Computed values

According to HSE06, Hg3 In2 Mg3 Tl1 Y3 in Imm2, no. 44 (+0.75% shear strain between [010] and [001]) has a calculated VBM–CBM gap of 0.00 eV.
According to DD-RSH-CAM, Mo1 N4 Na2 Sn1 in I4̄, no. 82 has a calculated lowest direct band-gap energy E_dir of 3.578 eV.